* metal-ferroelectric-metal stack of (001)-oriented Pca2_1 Hf0.5Zr0.5O2 and Si-terminated CoSi2(001) at zero bias, 8 cation planes thick, ordered alloy, fluorite-type CoSi2 strained to fit the film, abrupt single-domain model, polarization counted from cubic fluorite, with 1/2 O removed and 1/2 N added for each outermost cation at its top interface, polarized away from the top interface, at the interface that the polarization points toward: r2SCAN+rVV10 (remark: not checked against measurements; the electrode is strained by up to 5.1%) areal density of contacts from the film's Hf to the electrode's Si 15.1 per nm², shortest length of contacts from the film's Hf to the electrode's Si 2.82 Å, mean length of contacts from the film's Hf to the electrode's Si 2.96 Å